Computed values

Within DFT-r2SCAN, a Ga atom (bonded to 5 O; to 4 O without the defect; 2.67 Å from the defect) at interstitial H (charge +1; as a hydroxyl; nearest metals Ga at 2.4 Å, Zn at 2.4 Å, Ga at 2.7 Å, Ga at 2.7 Å and Zn at 2.9 Å) in amorphous Ga-Zn-O with Ga:Zn = 1:1 (remark: such values missed their lab check; a learned potential made the glass; includes a lasting rearrangement of the glass) is found to have a ⁷¹Ga quadrupole coupling C_Q (eQV_zz/h) of 20.1 MHz and a quadrupole asymmetry parameter η of 0.86.

Within harmonic transition-state theory on RPBE//rev-vdW-DF2, the reaction Al(Me-amd)I* → AlI* + Me-amd* on Al-terminated NiAl(100) (Me-amd: N,N'-dimethylacetamidinate) is found to have a log10(k_1/s⁻¹), forward step, T = 200 °C of 8.9, a log10(k_1/s⁻¹), forward step, T = 300 °C of 9.8 and a log10(k_1/s⁻¹), forward step, T = 400 °C of 10.4.

The band of the Zr-O stretch of OH bonded to In and Zr (one mode per cell) at the reacting site before the step O-ZrCl3* + H2O → O-ZrCl2(OH)* + HCl (earlier: ZrCl4 binds at O-H and loses Cl as HCl) on a-InGaZnO4 with 6.9 surface OH sites per nm² (slab model with a cell area of 1.2 nm²) was studied in r2SCAN+rVV10 (remark: such values missed their lab check in r2SCAN+rVV10; one small patch, and a learned potential made the glass; other bonds also changed, which the equation doesn't show; less sure, as it couples to atoms that were held), where its band position (harmonic approximation) equals 586 cm^-1 and its harmonic frequency ω of the deuterated analog (D for H) equals 576 cm^-1.

gaseous Ru(CO)3(PH3) (name: tricarbonyl(phosphine)ruthenium) was studied in binary-encounter-Bethe (BEB) theory on G0W0 levels//ωB97X-D3(BJ) (remark: not checked against measurements), where its k_ion (Maxwellian electrons, k_BT = 2 eV) equals 1.1e-15 m³/s, its k_ion (Maxwellian electrons, k_BT = 3 eV) equals 6.5e-15 m³/s, its k_ion (Maxwellian electrons, k_BT = 5 eV) equals 3.3e-14 m³/s and its k_ion (Maxwellian electrons, k_BT = 10 eV) equals 1.5e-13 m³/s.

Within ωB97M-V/C-PCM//B3LYP-D4, the aqueous cleavage of the Si-Ge bond of SiH2-Ge on an edge of a ten-atom cage cut from silicon and capped with H, as on a (100) face, with Si elsewhere (a cluster model of SiGe) by HF2⁻ (microsolvated by 3 extra waters, 1 mol/L etchant, associative route) (remark: this method missed its lab check; the change with temperature is unreliable; rough, as its top isn't a saddle; ωB97M-V's barriers for Ge and SiGe are far above those from measured etch rates) is found to have a log10 of the Eyring rate constant per bond (s⁻¹) at 80 °C and 1 M etchant of 1.0.

Within RPBE on r2SCAN+rVV10 geometries, isolated Re atom on free-standing monolayer h-BN with a 55-77 Stone-Wales defect (remark: not checked against measurements) is found to have an out-of-plane diffusion barrier across the sheet from the top side, from the landing site of 2.83 eV and a penetration barrier from below, relative to the landing site of 2.83 eV.

the F-modified GaN(0001) surface (3 F per 4 top Ga) after exchanging 1.9 N per nm² for 3 F each (in-plane supercell area: 1.05 nm2) was studied in r2SCAN+rVV10 (remark: from a provisional projection; the polar slab has an unscreened field), where its mean F-Ga ICOHP for added F bonded to 2 Ga equals -3.92 eV and its ⟨ICOBI⟩(F–Ga), added F, CN_Ga = 2 equals 0.35.

The reaction Al(CF3COO)2* + F* → Al vacancy + AlF(CF3COO)2(g) at a top Al atom (originally bonded to 5 F) on surface site with coordination number 5 on α-AlF3(01-12) (in-plane supercell area: 1.92 nm2) was studied in RPBE//r2SCAN+rVV10 (remark: not checked against measurements; a state may be metastable), where its E_des(etch product) equals 2.45 eV.

Within DD-PBE0 on HSE06 geometries, Sc on Zr's site next to a vacancy of O in monoclinic ZrO2 (P21/c) (charge 0, spin 1/2, on the O site with 3 Zr at a mean 2.09 Å, about C1 symmetry, nucleus: Sc with 6 O at 2.06 to 2.22 Å, part of the defect, 4.16 Å from the atom with the most spin) (remark: not checked against measurements) is found to have a C_Q(⁴⁵Sc) of -29.0 MHz.

A sulfur-for-oxygen substitution complexed with an interstitial fluorine atom in monoclinic HfO2 (ground-state structure at each charge state q) was studied in DFT-HSE06 (remark: not checked against measurements), where its relaxation volume of the defect with charge +1, electron chemical potential at the VBM equals 14.2 Å3, its Ω_rel for q = +1 with E_F at the conduction-band minimum equals 14.3 Å3, its strain derivative of the defect formation energy, dE_f/dε, for biaxial tension in the (001) plane, q = +1, E_F at the VBM equals -105 meV/% and its rate of change of formation energy with axial tensile strain, stress applied along [100] only, charge +1, electron chemical potential at the valence band maximum equals -68 meV/%.

The etch step F(g) → F (on the site's own Si), with none of the surface's bonds parted (the first reaction of F• near the Si-Si back bond of (*Si)3SiBr) on Si(111) with every top Si atom bearing a single Br (in-plane supercell area: 1.15 nm2) was studied in HSE06-D3(BJ)//r2SCAN+rVV10 (remark: this method missed its lab check on barriers; a barrierless path may exist; another bond may react more easily; its electronic state is in doubt; semilocal DFT tends to lower or remove radicals' barriers; the etchant has already bound at the start; the saddle covers only part of the step; the saddle may be that of another motion), where its reverse barrier equals 0.45 eV.

Within RPBE on r2SCAN+rVV10 geometries, a wurtzite-phase Al0.67Sc0.33N (0001) layer between two grounded Ti-terminated TiN (111) contacts (8 cation planes, ordered alloy, zigzag minority-cation chains, rock-salt TiN matched to film, abrupt, single domain, Nb-for-metal swap in the first electrode plane at the top interface, polarized away from the top interface) (remark: the same calculation in HSE06 missed its lab check; the electrode is strained by up to 5.6%) is found to have an electron SBH at the interface on the tail side of the polarization vector of 0.63 eV, an E_C − E_F at the interface that the polarisation points towards of 1.60 eV, a p-type Schottky barrier with polarisation pointing away from the interface of 2.42 eV and a depth of the valence-band maximum below the electrode Fermi level (P toward the interface) of 1.45 eV.

N on As's site next to a vacancy of As in zinc-blende GaAs (F-43m) (net spin 0 μB at charge +1 and 1 μB at charge 0) was studied in DFT-r2SCAN (remark: one charge is never the lowest (negative U); the carrier changes its orbital on the way; such barriers missed their lab check, and real ones can be far lower), where its Marcus electron-capture barrier, q = +1 equals 0.00 eV, its classical hole capture barrier at charge 0 from the configuration coordinate diagram equals 0.01 eV and its nonradiative hole capture barrier in the Marcus approximation, charge state 0 before capture equals 0.00 eV.

A palladium-for-magnesium substitution in Zn3MgSe4 (P-43m, #215) (ordered phase of the alloy) was studied in DFT-r2SCAN (remark: this charge state isn't settled), where its Bader charge of the Pd atom in charge state +1 equals 0.36 e.

Within CCSD(T)//ωB97X-D3(BJ), the gas-phase dissociative ionization e⁻ + SiMe3(OAc) → SiMe3 + OAc⁺ (rearranged) + 2 e⁻ (remark: not checked against measurements) is found to have a thermodynamic threshold (T = 0 K) of 13.01 eV.

Within r2SCAN+rVV10, a gain peak (mostly the C-H stretch of CH bonded to two C and Pt) in the infrared difference spectrum (after less before, reacting groups only, field normal to the surface, 20 cm-1 line width) of the step Pt(MeCp)Me3 → Pt(MeCp)Me2* + Me* on bare (111)-oriented Ir (slab model with a cell area of 1.0 nm²) (remark: not checked against measurements; other bonds also changed, which the equation doesn't show; the product may have lower forms) is found to have an IR intensity increase ΔI per cell, as one line of the same peak height of 1.2 km/mol.

the oxidation of the Si–Ge bond in the SiGe cluster model Si(GeH3)(OH)F-GeH3 by H2O2 in aqueous solution (explicit solvation by 3 extra waters, 1 molar etchant, oxidation in more than one elementary step) was studied in r2SCAN-D4/SMD//B3LYP-D4 (remark: this method missed its lab check), where its reactant-complex free energy at 25 °C, referenced to the free reactants equals 17.7 kJ mol⁻¹, its free energy ΔG of the reaction intermediate referenced to infinitely separated reactants (adduct, 25 °C) equals 37.7 kJ mol⁻¹, its ΔG‡ of TS2 measured from the separated reactants at 25 °C (Ge–O formation with Si–Ge and O–O scission and H transfer) equals 31.4 kJ mol⁻¹ and its relative Gibbs energy of the post-reaction complex (25 °C, separated reactants as zero) equals -451.7 kJ mol⁻¹.

Ce-substituted Pca2₁ HfO2, 12.5% of cation sites ((001) film under 0% biaxial strain, one quasirandom Hf28Ce4O64 supercell, lowest of the unconstrained polarization-reversal paths found, 32 f.u. reversed) was studied in HSE06 on r2SCAN+rVV10 geometries (remark: not checked against measurements), where its ferroelectric switching energy barrier equals 45.2 meV per formula unit.

Within r2SCAN with half a core hole, an O atom (neighbours Ga at 1.83 Å (which has 4 O), Ga at 1.91 Å (5 O), In at 2.07 Å (6 O)) in In-Ga-Zn oxide (amorphous, 2:1:1 metal atomic ratio) (quenched structure 6, no defects, broadening of 1 eV, energy axis shifted so the ZnO peak matches experiment) (remark: such values missed their lab check; a learned potential made the glass) is found to have a X-ray absorption onset E_onset at the O K edge (0.25 Mb criterion) of 532.39 eV, an E_centroid (O K-edge XAS, 528–548 eV) of 539.13 eV, an energy position of peak 1 of 2 in the O K-edge X-ray absorption near-edge structure of 534.9 eV and an O K-edge absorption peak energy (2nd of 2 peaks) of 539.8 eV.

Within HSE06 ΔSCF on r2SCAN geometries, a nitrogen-for-selenium substitution complexed with a selenium-site vacancy in zinc blende ZnSe (charge +1, atom: Se with 4 Zn at 2.37 to 2.50 Å, 4.0 Å from the defect) (remark: such values missed their lab check, which had only other elements) is found to have a Se 3d core-level binding energy shift from the defect-free crystal of 0.54 eV.

oxygen-deficient, lanthanum-doped HfO2 in the polar Pca21 structure (compensating vacancies on 3.12% of O sites, dopants on 12.5% of cation sites and filling adjacent cation layers one by one along the c axis) (Hf28La4O62 supercell, zero stress) was studied in DFT (LDA) (remark: the polar phase is strongly distorted), where its mean strain-clamped static permittivity, electronic plus ionic equals 23.0, its ε_a at fixed strain (static, long axis) equals 22.2, its constant-strain static dielectric constant, b-axis component equals 23.9 and its clamped static relative permittivity along the polar axis c equals 22.9.

diffusion of the interstitial O along the (103)[010] symmetric tilt grain boundary in C11b WSi2 was studied in DFT-r2SCAN (remark: not checked against measurements), where its energy of the defect at the boundary minus that of the same defect in bulk WSi2 equals -1.45 eV.

Within DFT-r2SCAN, an O atom (bonded to 3 Ga at 1.84 to 2.13 Å) in amorphous Ga2O3 (defect-free, quenched sample 5) (remark: such values missed their lab check; a learned potential made the glass) is found to have a ¹⁷O QCC (C_Q) of 6.43 MHz and a quadrupole asymmetry parameter η of 0.10.

Within r2SCAN ΔSCF on HSE06 geometries, a C atom (bonded to 4 Si at 1.86 to 1.93 Å; 3.7 Å from the defect's centre; 3.8 Å into the 4H-SiC from the interface) at interstitial H (charge -1; 6.8 Å into the 4H-SiC from the interface) in a stack of nitrided SiO2/4H-SiC(11-20) (remark: atoms' shifts narrowly missed their lab check; one small model of the interface) is found to have a C 1s core-level shift (CLS) referenced to the same atom in the defect-free cell of -0.56 eV.

An O atom (bonded to 2 Ge at 1.72 to 1.79 Å with an angle of 138°; 3.4 Å from the defect's centre; 0.5 Å into the amorphous GeO2 from the interface) at a Ge dangling bond (backed by three Ge) (charge -1; 0.5 Å into the Ge from the interface) in a stack of GeO2 on Ge(111) was studied in r2SCAN ΔSCF on HSE06 geometries (remark: atoms' shifts narrowly missed their lab check; one small model of the interface), where its O 1s core-level shift (CLS) referenced to the same atom in the defect-free cell equals -0.30 eV.

Within HSE06 (partly with r2SCAN force constants) + T-matrix and Boltzmann transport, a magnesium-for-zinc substitution in cubic ZnTe (1e20 neutral defects per cm³ at 300 K, in the relaxation time approximation) (remark: the same calculation in r2SCAN missed its lab check; the change in the bonds probably reaches beyond the atoms calculated) is found to have a vibrational frequency below which modes carry 50% of the phonon heat flux of 0.96 THz and a phonon mean free path at 50% cumulative thermal conductivity of 410 nm.

CH3CH2C* → CH3CHC* + H* on Rh(100) was studied in rev-vdW-DF2 (remark: not checked against measurements), where its reaction energy E_rxn, non-interacting separate adsorbates equals 0.04 eV.

A surface Al atom (bonded to 5 O; 2.5 Å below the adsorbate-free surface's top heavy atom) beside intact adsorbed RuCp2 on bare amorphous Al2O3 (coverage 0.90 per nm²) was studied in PBEsol ΔSCF on r2SCAN+rVV10 geometries (remark: its lab check passed, but had no case like this; one small patch, and a learned potential made the glass; a bond of the surface opens), where its Al 2p3/2 chemical shift referenced to the substrate's own Al 2p3/2 line equals 0.16 eV.

dissociative ionization of gaseous Co(CF3)(CO)3 to Co(CO)3⁺ + CF3 + 2e⁻ by electron impact was studied in PBE0-D3(BJ)//ωB97X-D3(BJ) (remark: not checked against measurements; a ground state's spin is unsure), where its thermodynamic threshold (T = 0 K) equals 9.01 eV.

A cobalt-for-zinc substitution in wurtzite ZnO (P6_3mc, #186) (neutral defect with 3 unpaired electrons) was studied in DFT-r2SCAN, where its Co off-site displacement Δr equals 0.01 Å.

Within DFT-r2SCAN, vacancy-assisted iridium migration in TaN (P-62m, #189) (occupying the Ta lattice site, associated with a missing Ta atom) is found to have a Q_B(Ir, TS) from Bader charge analysis of -0.23 e, a local magnetic moment on Ir in the transition state of 0.01 μB, a V_rel (saddle point) of 5.4 Å3, a shortest Ir–N separation in the transition-state geometry of 2.04 Å and a shortest Ir–Ta separation in the transition-state geometry of 2.49 Å.

Within r2SCAN on HSE06 geometries, an yttrium-for-titanium substitution in rutile TiO2 (charge 0, spin 1/2, about C1 symmetry, nucleus: O with 3 Ti at 1.93 to 2.04 Å, 2.73 Å from the atom with the most spin) is found to have a ¹⁷O quadrupolar coupling constant C_Q of 1.40 MHz and a site spin magnetisation (Voronoi-cell integration) of 0.039 electrons.